Relaxed structures from a DFT study of an Al vacancy near the interface of Si3N4 on the polar faces of Al0.25Ga0.75N

They can include metastable forms and reference structures, such as a clean host or a free molecule. Learned potentials proposed many of the starting structures, and made any amorphous part.

A periodic cell (Al19Ga55H21N146Si50, net moment 1 μB), relaxed in r2SCAN:
291
Lattice="11.4786 0 0 -0.4415 11.4701 0 -0.3003 -0.2072 23.7841" pbc="T T T"
N 0.597 0.904 0.037
H 7.259 10.397 0.025
N 0.025 6.625 0.546
N 9.15 4.41 0.705
N 6.924 2.015 0.829
N 3.777 2.727 0.813
N 6.063 5.035 0.776
N 4.217 11.105 0.771
N 1.384 0.34 0.934
N 0.774 3.619 0.863
N 8.259 7.359 0.927
N 5.228 8.076 0.915
N 2.084 8.911 0.865
N 10.513 9.559 0.886
N 3.102 5.828 0.988
N 7.471 10.473 1.01
Ga 8.672 2.513 1.331
Al 9.295 10.971 1.291
Ga 6.497 0.305 1.429
Ga 3.234 0.95 1.372
Ga 5.62 3.213 1.415
Ga 2.509 4.114 1.444
Ga 10.949 4.819 1.409
Ga 1.759 7.033 1.378
Ga 10.102 7.762 1.356
Ga 7.807 5.564 1.456
Al 4.758 6.293 1.46
Ga 6.983 8.666 1.531
Ga 3.87 9.344 1.494
Al 0.728 10.053 1.503
N 9.254 10.978 3.229
N 3.36 0.952 3.321
N 8.792 2.52 3.336
N 10.943 4.811 3.339
N 10.079 7.813 3.32
N 6.475 0.217 3.376
N 5.62 3.319 3.375
N 2.523 4.038 3.411
N 7.796 5.545 3.382
N 4.807 6.339 3.384
N 1.703 7.12 3.383
N 6.938 8.64 3.445
N 3.866 9.326 3.42
N 0.831 10.096 3.366
Ga 10.204 1.282 3.944
Al 3.013 5.825 3.915
Ga 10.504 9.632 3.95
Ga 1.573 0.493 3.981
Ga 6.973 2.015 3.953
Ga 3.852 2.749 3.976
Ga 0.761 3.453 3.972
Ga 9.179 4.302 3.986
Al 6.058 5.058 3.987
Ga -0.05 6.582 4.012
Ga 8.299 7.342 3.987
Al 5.202 8.093 4.012
Al 2.119 8.854 4.018
Ga 7.442 10.469 3.961
Ga 4.277 11.155 4.013
N 2.98 5.841 5.847
N 1.668 0.458 5.932
N 10.091 1.231 5.911
N 6.964 1.959 5.917
N 3.87 2.738 5.921
N 0.754 3.533 5.939
N 9.232 4.309 5.931
N 6.084 5.043 5.869
N 8.311 7.361 5.921
N 5.174 8.138 5.892
N 2.145 8.851 5.911
N 10.514 9.645 5.893
N 7.406 10.466 5.915
N -0.047 6.552 5.96
N 4.336 11.138 5.967
Al 6.522 0.214 6.528
Ga 8.744 2.499 6.514
Ga 5.643 3.258 6.536
Ga 2.553 4.048 6.522
Al 10.965 4.799 6.539
Ga 7.849 5.56 6.512
Ga 4.754 6.325 6.518
Al 1.706 7.089 6.5
Ga 10.092 7.865 6.542
Ga 6.96 8.652 6.505
Al 3.876 9.371 6.525
Ga 9.194 10.921 6.547
Ga 3.435 0.965 6.581
Ga 0.363 1.741 6.602
Ga 0.808 10.134 6.569
N 6.519 0.212 8.431
N 10.983 4.787 8.432
N 7.812 5.554 8.444
N 1.716 7.093 8.387
N 6.934 8.628 8.448
N 3.911 9.332 8.413
N 3.409 0.999 8.537
N 8.744 2.5 8.459
N 5.613 3.283 8.493
N 2.6 4.004 8.485
N 4.815 6.318 8.476
N 10.094 7.908 8.481
N 0.834 10.188 8.535
N 9.2 10.914 8.498
N 0.406 1.699 8.559
Ga 9.186 4.31 9.034
Ga -0.049 6.601 9.034
Ga 8.302 7.36 9.021
Al 5.212 8.092 9.031
Ga 10.071 1.234 9.121
Ga 6.966 1.996 9.09
Al 3.886 2.756 9.112
Ga 0.834 3.518 9.149
Al 6.093 5.032 9.054
Ga 3.012 5.812 9.094
Ga 2.146 8.853 9.119
Ga 7.415 10.409 9.086
Ga 4.298 11.132 9.076
Al 1.707 0.449 9.186
Ga 10.545 9.69 9.199
N 6.121 4.999 10.946
N 8.338 7.38 10.928
N 5.207 8.088 10.916
N 3.895 2.762 11.008
N 9.187 4.313 10.955
N 2.961 5.839 11.039
N -0.021 6.641 10.954
N 7.425 10.411 11.045
N 4.256 11.047 11.013
N 1.681 0.451 11.107
N 10.06 1.294 11.061
N 7.031 1.979 11.06
N 0.814 3.494 11.144
N 2.178 8.801 11.081
N 10.552 9.753 11.214
Ga 10.96 4.866 11.531
Ga 6.46 0.166 11.592
Al 8.777 2.579 11.577
Ga 5.664 3.227 11.632
Ga 7.853 5.62 11.588
Ga 4.779 6.274 11.557
Ga 10.094 7.898 11.607
Ga 6.98 8.597 11.566
Al 3.925 9.265 11.613
Ga 3.47 0.967 11.723
Al 0.344 1.705 11.662
Al 1.667 7.067 11.679
Ga 2.602 4.058 11.79
Ga 9.124 11.023 11.763
Ga 0.942 10.11 11.872
H 0.213 1.51 13.238
H 3.719 1.123 13.296
N 6.1 0.01 13.423
N 8.935 2.947 13.38
N 10.792 5.199 13.456
N 8.074 5.772 13.502
N 5.016 6.115 13.45
N 9.997 7.815 13.499
N 6.987 8.287 13.452
N 1.399 7.143 13.55
N 4.067 8.69 13.557
N 5.586 3.143 13.724
N 2.964 4.282 13.657
N 9.027 -0.009 13.796
N 1.597 9.821 13.801
H 6.561 3.393 13.931
H -0.015 4.533 13.871
Si 9.145 4.564 13.936
Si 8.4 7.417 14.01
Si 5.498 7.621 14.045
H 4.263 9.625 13.953
Si -0.209 6.838 14.119
Si 4.568 4.661 14.208
H 0.462 2.658 14.284
Si 2.394 8.332 14.316
H 9.332 10.968 14.344
Si 5.62 1.346 14.45
Si 6.964 11.179 14.484
Si 8.847 1.719 14.556
N 0.568 3.391 15
N 7.273 1.383 15.145
Si 2.188 3.904 15.121
Si 0.924 10.599 15.091
N 1.554 0.803 15.348
N 10.694 10.642 15.492
N 9.205 4.312 15.603
N 10.115 1.834 15.74
N 3.392 2.746 15.702
N 8.472 7.857 15.717
N 4.674 0.468 15.768
N 5.699 7.658 15.756
N 6.599 10.177 15.791
N 4.728 4.848 15.936
N -0.374 6.79 15.87
Si 10.629 3.456 16.018
N 2.819 8.039 16.005
Si -0.077 0.805 16.088
Si 3.042 1.183 16.13
H 9.051 5.107 16.209
N 1.964 5.255 16.251
Si 7.045 8.589 16.302
N 1.298 10.019 16.734
Si 4.566 3.356 16.83
Si 9.815 7.583 16.751
Si 4.382 7.933 16.75
Si 5.279 10.867 16.779
H 6.45 2.07 16.922
Si 3.463 5.404 17.049
Si 0.511 5.752 17.008
Si -0.357 10.196 17.119
N 4.25 9.58 17.382
N 11.08 4.216 17.455
Si 2.515 9.162 17.451
N 5.724 2.378 17.575
H 6.815 6.06 17.698
N -0.122 0.321 17.804
N 2.611 1.361 17.774
N 10.315 8.919 17.782
N 9.404 6.438 17.947
N 6.862 0.124 18.03
N 3.528 4.016 18.046
N 4.071 6.708 17.955
N 7.089 8.771 18.015
H 2.052 0.627 18.183
H 8.753 2.153 18.377
N 0.613 6.741 18.449
Si 7.932 6 18.654
Si 7.384 10.366 18.736
Si 2.7 2.747 18.771
N 9.625 2.21 18.898
Si 10.057 3.893 18.883
Si 5.928 1.286 19.006
Si 10.377 0.704 19.185
N 8.356 4.434 19.193
Si 10.573 6.509 19.233
N 2.115 8.845 19.188
N 8.999 10.685 19.321
Si 10.124 9.302 19.488
Si 6.515 8.132 19.581
Si 4.283 6.282 19.679
N 5.001 -0.063 19.814
N 1.324 3.05 19.775
Si 1.612 7.262 19.804
N 10.924 4.965 19.926
N 3.843 2.305 19.957
N 5.442 4.909 20.018
N 2.58 5.864 20.137
N 7.508 6.867 20.111
N 4.906 7.932 20.131
N 6.421 2.475 20.239
N 9.908 7.778 20.175
N 6.66 9.761 20.185
N 2.167 0.325 20.344
Si 7.124 4.051 20.3
N -0.016 9.898 20.446
Si 1.728 10.07 20.422
Si 1.121 4.644 20.479
Si 3.795 0.748 20.642
Si 4.912 3.378 20.61
Si 4.793 9.74 20.663
N 11.028 0.982 20.842
Si 1.167 1.633 20.853
H -0.367 10.742 20.915
Si 8.708 7.368 21.335
N 0.706 7.35 21.424
H 0.159 8.21 21.389
N 3.142 9.883 21.53
Si 7.272 10.091 21.789
N 8.39 0.289 21.993
H 7.585 0.922 21.977
N 7.354 4.31 22.043
Si 9.887 1.204 22.198
N 0.745 4.787 22.178
N 9.544 6.004 22.222
N 8.219 8.745 22.194
N 4.088 0.956 22.322
N 1.737 2.349 22.325
N 4.526 3.66 22.264
N 5.535 10.153 22.277
N 10.1 2.957 22.441
H 5.502 6.15 22.399
Si -0.165 6.207 22.514
Si 8.96 4.361 22.711
Si 5.776 4.755 22.802
Si 4.044 10.84 22.803
Si 3.425 2.439 22.866
Si 0.396 3.296 22.974
H 1.831 8.692 23.626
H 10.167 9.351 23.645
N 10.501 0.402 23.734
H 7.924 7.301 23.698
H 4.955 7.917 23.677

A periodic cell (Al19Ga55H21N146Si50, net moment 1 μB), relaxed in r2SCAN:
291
Lattice="11.4786 0 0 -0.4415 11.4701 0 -0.3003 -0.2072 23.7841" pbc="T T T"
H 7.406 10.26 -0.001
N 9.957 1.127 0.296
N 0.061 6.674 0.514
N 9.203 4.403 0.663
N 6.986 1.989 0.781
N 6.112 5.035 0.772
N 2.161 8.911 0.819
N 10.585 9.693 0.802
N 4.335 11.069 0.771
N 3.828 2.726 0.852
N 3.131 5.816 0.907
N 8.319 7.364 0.91
N 5.264 8.041 0.901
N 1.728 0.402 1.026
N 7.499 10.392 0.996
N 1.035 1.387 1.126
Ga 8.799 2.454 1.171
Ga 11.099 4.744 1.266
Ga 10.15 7.838 1.318
Al 9.274 11.02 1.276
Ga 6.61 0.268 1.389
Ga 5.74 3.208 1.408
Ga 7.886 5.556 1.443
Al 4.8 6.277 1.448
Ga 1.799 7.041 1.352
Ga 3.588 0.932 1.516
Ga 2.685 4.135 1.51
Ga 7.014 8.624 1.541
Ga 3.941 9.323 1.5
Al 0.822 10.059 1.451
N 8.832 2.493 3.212
N 11.036 4.802 3.214
N 9.266 10.933 3.208
N 6.566 0.194 3.348
N 1.772 7.112 3.348
N 10.141 7.836 3.277
N 0.906 10.087 3.31
N 3.535 0.941 3.409
N 0.457 1.716 3.428
N 5.692 3.317 3.361
N 2.618 4.063 3.412
N 7.865 5.536 3.362
N 4.853 6.325 3.365
N 6.981 8.604 3.448
N 3.93 9.314 3.419
Ga 10.176 1.242 3.896
Ga 7.054 2.003 3.91
Ga 9.262 4.258 3.894
Al 3.075 5.841 3.942
Ga -0.002 6.571 3.945
Ga 10.565 9.652 3.923
Ga 1.721 0.451 3.999
Ga 3.946 2.754 4.015
Ga 0.839 3.475 3.959
Al 6.127 5.053 3.972
Ga 8.368 7.332 3.968
Al 5.254 8.072 4.015
Al 2.173 8.849 3.998
Ga 7.505 10.433 3.955
Ga 4.406 11.126 4.049
N 1.748 0.432 5.947
N 10.12 1.216 5.889
N 7.017 1.951 5.888
N 3.924 2.744 5.941
N 0.814 3.552 5.931
N 9.292 4.292 5.863
N 6.136 5.039 5.854
N 3.03 5.84 5.852
N -0.002 6.545 5.907
N 8.365 7.353 5.903
N 5.219 8.123 5.891
N 2.192 8.841 5.892
N 10.571 9.645 5.871
N 7.454 10.447 5.91
N 4.407 11.12 5.99
Al 6.587 0.208 6.53
Ga 0.409 1.733 6.538
Ga 8.798 2.491 6.494
Ga 5.707 3.252 6.532
Ga 2.594 4.047 6.536
Al 11.012 4.794 6.512
Ga 7.913 5.544 6.479
Ga 4.807 6.314 6.521
Al 1.742 7.084 6.486
Ga 10.145 7.863 6.515
Ga 7.008 8.639 6.499
Al 3.921 9.356 6.528
Ga 9.241 10.916 6.536
Ga 3.496 0.955 6.59
Ga 0.859 10.126 6.57
N 6.56 0.21 8.433
N 8.777 2.499 8.444
N 11.009 4.788 8.411
N 7.848 5.546 8.418
N 1.743 7.089 8.376
N 6.964 8.62 8.443
N 3.94 9.323 8.415
N 3.451 0.998 8.542
N 0.439 1.695 8.524
N 5.653 3.278 8.489
N 2.635 4.002 8.492
N 4.847 6.31 8.476
N 10.128 7.904 8.46
N 0.866 10.18 8.534
N 9.233 10.906 8.491
Ga 9.219 4.305 9.023
Al 6.129 5.027 9.047
Ga -0.023 6.596 9.026
Ga 8.335 7.353 9.005
Al 5.241 8.085 9.03
Ga 10.108 1.231 9.101
Ga 7.004 1.994 9.091
Al 3.922 2.755 9.112
Ga 0.858 3.511 9.127
Ga 3.038 5.81 9.093
Ga 2.172 8.848 9.119
Ga 7.449 10.402 9.084
Ga 4.334 11.127 9.072
Al 1.736 0.45 9.169
Ga 10.575 9.685 9.191
N 9.204 4.309 10.947
N 6.14 4.998 10.941
N -0.009 6.639 10.947
N 8.352 7.379 10.915
N 5.218 8.082 10.915
N 3.916 2.764 11.01
N 2.973 5.839 11.04
N 7.439 10.407 11.046
N 4.273 11.043 11.009
N 1.699 0.452 11.095
N 10.079 1.292 11.05
N 7.049 1.977 11.064
N 0.827 3.492 11.129
N 2.188 8.801 11.083
N 10.566 9.751 11.209
Ga 10.975 4.863 11.526
Ga 6.474 0.164 11.595
Al 8.796 2.575 11.577
Ga 5.683 3.229 11.638
Ga 7.872 5.618 11.576
Ga 4.793 6.266 11.557
Ga 10.104 7.898 11.601
Ga 6.99 8.592 11.56
Al 3.936 9.262 11.609
Ga 3.487 0.966 11.713
Al 0.361 1.704 11.652
Al 1.675 7.067 11.68
Ga 2.609 4.054 11.785
Ga 9.138 11.024 11.756
Ga 0.95 10.116 11.868
H 0.234 1.507 13.229
H 3.732 1.129 13.295
N 6.082 0.008 13.424
N 8.937 2.945 13.384
N 6.968 8.278 13.447
N 10.788 5.201 13.451
N 8.069 5.77 13.491
N 5 6.104 13.457
N 1.385 7.155 13.549
N 9.983 7.818 13.493
N 4.049 8.692 13.555
N 5.565 3.145 13.734
N 2.94 4.275 13.662
N 9.008 0.001 13.805
N 1.565 9.838 13.815
H -0.024 4.535 13.875
Si 9.141 4.566 13.931
H 4.256 9.626 13.949
H 6.535 3.395 13.962
Si 8.385 7.415 14.002
Si 5.477 7.616 14.042
Si -0.224 6.842 14.115
Si 4.541 4.656 14.22
H 0.427 2.65 14.298
Si 2.371 8.349 14.316
Si 5.583 1.342 14.447
H 9.308 10.977 14.358
Si 6.944 11.189 14.489
Si 8.822 1.725 14.566
N 0.533 3.39 15.005
N 7.242 1.389 15.147
Si 2.154 3.9 15.123
Si 0.879 10.611 15.106
N 1.506 0.812 15.386
N 10.652 10.653 15.525
N 9.187 4.323 15.6
N 3.346 2.74 15.719
N 8.445 7.858 15.707
N 4.635 0.467 15.775
N 10.075 1.84 15.771
N 5.667 7.656 15.754
N 6.569 10.18 15.79
N -0.403 6.791 15.866
Si 10.598 3.46 16.031
N 4.685 4.837 15.955
N 2.788 8.053 16.005
Si -0.123 0.81 16.139
Si 2.998 1.182 16.16
H 9.022 5.117 16.205
N 1.927 5.258 16.245
Si 7.015 8.588 16.29
Si 9.784 7.584 16.743
Si 4.349 7.931 16.749
N 1.263 10.027 16.746
Si 5.244 10.867 16.778
H 6.388 2.069 16.937
Si 4.507 3.349 16.853
Si 0.477 5.755 17.006
Si 3.415 5.397 17.059
Si -0.389 10.2 17.146
N 4.224 9.578 17.391
N 11.054 4.212 17.473
Si 2.486 9.173 17.452
N 5.664 2.371 17.596
H 6.781 6.05 17.692
N 2.562 1.358 17.812
N 10.278 8.915 17.782
N -0.17 0.315 17.862
N 9.371 6.435 17.937
N 6.815 0.124 18.035
N 4.025 6.706 17.954
N 7.055 8.762 18.001
N 3.455 4.008 18.067
H 1.969 0.635 18.194
N 0.58 6.754 18.44
H 8.724 2.144 18.471
Si 7.9 5.999 18.647
Si 7.337 10.359 18.727
Si 2.626 2.741 18.818
Si 10.03 3.891 18.908
Si 5.888 1.28 19.019
N 9.612 2.211 18.963
N 8.32 4.433 19.194
Si 10.539 6.519 19.221
N 2.076 8.869 19.189
Si 10.326 0.689 19.277
N 8.944 10.668 19.334
Si 10.074 9.302 19.48
Si 6.458 8.123 19.562
Si 4.234 6.283 19.68
N 4.926 -0.04 19.822
Si 1.577 7.283 19.791
N 1.257 3.036 19.866
N 10.892 4.988 19.933
N 3.751 2.329 20.024
N 5.387 4.914 20.031
N 2.53 5.871 20.134
N 7.466 6.871 20.099
N 4.85 7.924 20.127
N 6.579 9.751 20.149
N 6.355 2.489 20.241
N 9.869 7.78 20.162
Si 7.075 4.056 20.294
N 2.081 0.349 20.419
N -0.071 9.906 20.438
Si 1.669 10.087 20.434
Si 1.081 4.666 20.484
Si 4.857 3.385 20.628
Si 4.735 9.738 20.646
Si 3.72 0.761 20.669
H -0.439 10.727 20.941
N 10.927 0.939 20.997
Si 1.051 1.627 20.967
Si 8.663 7.4 21.317
N 0.681 7.397 21.402
H 0.131 8.256 21.352
N 3.091 9.891 21.532
Si 7.21 10.124 21.73
N 8.258 0.321 21.816
N 7.321 4.34 22.031
H 7.447 0.873 22.11
N 0.74 4.854 22.186
N 9.519 6.063 22.218
N 8.174 8.787 22.153
N 5.487 10.147 22.245
N 10.06 3.053 22.341
N 4.479 3.659 22.292
N 4.003 0.951 22.361
Si 9.693 1.248 22.356
H 5.437 6.151 22.411
N 1.577 2.325 22.502
Si -0.183 6.277 22.493
Si 8.937 4.424 22.679
Si 5.751 4.763 22.802
Si 4.027 10.834 22.797
Si 3.374 2.44 22.909
Si 0.259 3.42 22.984
H 1.932 8.673 23.581
H 10.23 9.452 23.561
H 7.959 7.302 23.682
H 4.998 7.9 23.665

A periodic cell (Al19Ga55H21N146Si50, net moment 1 μB), relaxed in r2SCAN:
291
Lattice="11.4786 0 0 -0.4415 11.4701 0 -0.3003 -0.2072 23.7841" pbc="T T T"
H 7.226 10.33 0.02
N 9.928 1.107 0.263
N 0.052 6.742 0.513
N 1.766 11.094 0.491
N 9.169 4.426 0.675
N 2.198 9.5 0.662
N 6.986 2.018 0.781
N 3.795 2.661 0.841
N 0.773 3.69 0.831
N 6.071 5.026 0.775
N 10.482 9.694 0.834
N 4.476 11.109 0.777
N 3.117 5.803 0.932
N 8.278 7.361 0.913
N 5.23 8.043 0.897
N 7.458 10.409 1
Ga 8.741 2.518 1.216
Ga 10.101 7.853 1.334
Al 9.202 10.982 1.321
Ga 6.598 0.315 1.439
Ga 3.437 0.796 1.406
Ga 5.664 3.183 1.407
Ga 10.931 4.823 1.425
Ga 1.722 6.855 1.431
Ga 2.53 4.05 1.457
Ga 7.819 5.56 1.452
Al 4.765 6.277 1.46
Ga 6.978 8.633 1.543
Ga 3.977 9.398 1.481
Al 0.644 10.174 1.525
N 8.798 2.512 3.232
N 9.206 10.94 3.23
N 3.469 0.931 3.344
N 10.956 4.851 3.33
N 10.087 7.848 3.293
N 6.532 0.217 3.383
N 0.395 1.707 3.39
N 5.652 3.316 3.361
N 2.582 4.066 3.403
N 7.815 5.542 3.371
N 4.819 6.333 3.374
N 1.724 7.122 3.352
N 6.936 8.615 3.449
N 3.888 9.327 3.398
N 0.822 10.089 3.351
Ga 10.142 1.252 3.919
Ga 7.01 2.022 3.934
Ga 0.802 3.465 3.929
Al 3.048 5.817 3.937
Ga 1.672 0.476 3.977
Ga 3.886 2.743 3.971
Ga 9.2 4.276 3.955
Al 6.078 5.051 3.977
Ga -0.063 6.605 4.004
Ga 8.314 7.337 3.981
Al 5.208 8.081 4.014
Al 2.131 8.872 3.983
Ga 10.499 9.656 3.965
Ga 7.448 10.441 3.979
Ga 4.344 11.154 4.031
N 2.993 5.848 5.849
N 1.711 0.441 5.94
N 10.079 1.223 5.906
N 6.985 1.961 5.904
N 3.889 2.74 5.918
N 0.776 3.553 5.923
N 9.246 4.299 5.904
N 6.098 5.043 5.86
N -0.035 6.565 5.944
N 8.328 7.358 5.914
N 5.183 8.132 5.89
N 2.159 8.849 5.882
N 10.525 9.651 5.899
N 7.417 10.451 5.927
N 4.368 11.129 5.978
Al 6.546 0.215 6.531
Ga 0.378 1.74 6.537
Ga 8.76 2.495 6.519
Ga 5.66 3.256 6.53
Ga 2.559 4.044 6.517
Al 10.983 4.797 6.519
Ga 7.868 5.552 6.499
Ga 4.769 6.321 6.52
Al 1.717 7.096 6.496
Ga 10.103 7.872 6.542
Ga 6.97 8.644 6.508
Al 3.888 9.368 6.523
Ga 3.458 0.962 6.583
Ga 0.829 10.138 6.566
Ga 9.202 10.926 6.555
N 6.534 0.215 8.435
N 10.989 4.793 8.418
N 7.823 5.554 8.433
N 1.725 7.097 8.382
N 3.918 9.33 8.411
N 3.426 1.002 8.539
N 0.416 1.699 8.526
N 8.754 2.504 8.462
N 5.627 3.284 8.49
N 2.613 4.006 8.482
N 4.825 6.317 8.476
N 10.102 7.909 8.479
N 6.941 8.625 8.45
N 0.844 10.184 8.534
N 9.209 10.913 8.505
Ga 9.198 4.313 9.03
Al 6.104 5.032 9.05
Ga -0.041 6.601 9.029
Ga 8.31 7.358 9.018
Al 5.218 8.091 9.031
Ga 10.089 1.238 9.109
Ga 6.978 1.999 9.093
Al 3.898 2.758 9.108
Ga 0.84 3.514 9.126
Ga 3.018 5.812 9.09
Ga 2.153 8.855 9.12
Ga 7.424 10.409 9.087
Ga 4.309 11.133 9.072
Al 1.715 0.455 9.168
Ga 10.555 9.692 9.197
N 6.128 5.002 10.943
N 8.342 7.382 10.925
N 5.21 8.088 10.917
N 3.903 2.766 11.007
N 9.194 4.316 10.953
N 2.965 5.842 11.037
N -0.016 6.644 10.95
N 7.429 10.412 11.048
N 4.263 11.048 11.011
N 1.687 0.454 11.096
N 10.069 1.297 11.056
N 7.038 1.981 11.065
N 0.819 3.496 11.131
N 2.181 8.805 11.084
N 10.558 9.755 11.213
Ga 10.968 4.867 11.525
Ga 6.464 0.169 11.592
Al 8.786 2.58 11.577
Ga 5.67 3.23 11.632
Ga 7.859 5.621 11.583
Ga 4.783 6.273 11.555
Ga 10.099 7.9 11.602
Ga 6.983 8.598 11.563
Al 3.929 9.268 11.611
Ga 3.475 0.969 11.713
Al 0.352 1.709 11.653
Al 1.671 7.07 11.677
Ga 2.603 4.058 11.783
Ga 9.131 11.027 11.756
Ga 0.944 10.118 11.867
H 0.229 1.515 13.232
H 3.724 1.127 13.291
N 6.095 0.012 13.423
N 8.942 2.948 13.383
N 6.982 8.286 13.45
N 10.795 5.203 13.452
N 8.075 5.773 13.498
N 5.009 6.113 13.452
N 1.397 7.152 13.549
N 9.994 7.819 13.495
N 4.061 8.695 13.557
N 5.579 3.146 13.727
N 2.956 4.279 13.657
N 9.023 0 13.801
N 1.582 9.833 13.81
H 6.552 3.397 13.94
H -0.014 4.537 13.869
Si 9.149 4.568 13.933
Si 8.398 7.417 14.004
Si 5.492 7.621 14.041
H 4.264 9.629 13.951
Si -0.211 6.843 14.114
Si 4.559 4.659 14.21
H 0.449 2.657 14.288
Si 2.386 8.344 14.315
Si 5.608 1.348 14.448
H 9.324 10.975 14.35
Si 6.959 11.188 14.483
Si 8.841 1.725 14.562
N 0.557 3.392 15.002
N 7.263 1.389 15.144
Si 2.178 3.902 15.119
Si 0.905 10.609 15.101
N 1.534 0.811 15.368
N 10.678 10.653 15.519
N 9.204 4.323 15.602
N 3.376 2.744 15.709
N 8.468 7.861 15.71
N 4.663 0.471 15.772
N 10.099 1.84 15.762
N 5.692 7.658 15.753
N 6.593 10.182 15.787
N 4.715 4.842 15.943
N -0.38 6.796 15.866
Si 10.62 3.462 16.023
N 2.81 8.051 16.006
Si -0.093 0.814 16.119
Si 3.028 1.184 16.143
H 9.047 5.119 16.206
N 1.955 5.258 16.245
Si 7.039 8.592 16.289
Si 9.809 7.59 16.745
Si 4.375 7.933 16.746
N 1.29 10.029 16.744
Si 4.546 3.352 16.839
Si 5.273 10.87 16.777
H 6.435 2.078 16.928
Si 0.505 5.757 17.001
Si 3.448 5.4 17.051
Si -0.361 10.204 17.14
Si 2.514 9.174 17.449
N 4.25 9.581 17.383
N 11.078 4.214 17.464
N 5.708 2.38 17.584
H 6.812 6.057 17.702
N -0.138 0.323 17.845
N 2.595 1.359 17.79
N 10.303 8.925 17.787
N 9.402 6.441 17.941
N 4.063 6.706 17.949
N 6.859 0.129 18.028
N 7.091 8.771 18.002
N 3.501 4.012 18.055
H 2.038 0.623 18.196
H 8.765 2.145 18.442
N 0.613 6.755 18.436
Si 7.934 6 18.652
Si 7.38 10.366 18.723
Si 2.681 2.739 18.795
Si 10.061 3.896 18.9
Si 5.919 1.287 19.009
N 9.639 2.212 18.959
Si 10.369 0.696 19.249
N 8.355 4.435 19.198
Si 10.576 6.519 19.22
N 2.114 8.862 19.187
N 8.985 10.683 19.352
Si 10.12 9.307 19.49
Si 6.51 8.129 19.563
Si 4.278 6.281 19.672
N 4.987 -0.06 19.804
N 1.316 3.036 19.834
Si 1.616 7.278 19.785
N 10.931 4.984 19.923
N 3.83 2.301 19.972
N 5.428 4.904 20.028
N 2.573 5.87 20.121
N 7.509 6.872 20.106
N 4.903 7.927 20.118
N 6.411 2.479 20.244
N 9.911 7.782 20.166
N 6.652 9.758 20.161
Si 7.111 4.056 20.299
N 2.147 0.33 20.371
N -0.022 9.903 20.448
Si 1.726 10.075 20.439
Si 1.128 4.662 20.468
Si 4.898 3.371 20.626
Si 4.783 9.737 20.645
Si 3.784 0.742 20.651
Si 1.132 1.61 20.917
N 10.985 0.959 20.963
H -0.384 10.712 20.966
Si 8.712 7.385 21.322
N 0.722 7.386 21.4
H 0.178 8.249 21.362
N 3.157 9.888 21.525
Si 7.255 10.078 21.762
N 8.339 0.325 21.944
N 7.349 4.338 22.039
H 7.515 0.892 22.181
N 0.784 4.837 22.165
N 9.562 6.047 22.22
N 8.227 8.763 22.177
N 5.544 10.139 22.245
N 4.104 0.952 22.323
Si 9.797 1.318 22.285
N 4.498 3.648 22.281
N 1.659 2.275 22.424
N 10.11 3.065 22.366
H 5.464 6.144 22.403
Si -0.136 6.259 22.486
Si 8.966 4.424 22.685
Si 5.758 4.753 22.803
Si 4.083 10.843 22.813
Si 3.411 2.399 22.901
Si 0.385 3.369 22.953
H 1.898 8.972 23.478
H 10.182 9.479 23.594
H 7.924 7.306 23.686
H 4.968 7.885 23.66
